Computed values

DFT-r2SCAN gives Pd5CuSb (P4/mmm) a nearest neighbours (Pd–Sb) of 2.64 Å, a nearest neighbours (Pd–Cu) of 2.73 Å and a nearest neighbours (Pd–Pd) of 2.73 Å.

r2SCAN+rVV10 predicts that In2VTe4 (P-3m1) has a quadrupole coupling size (V) of 2.59 MHz and a highest NQR line (V) of 0.555 MHz.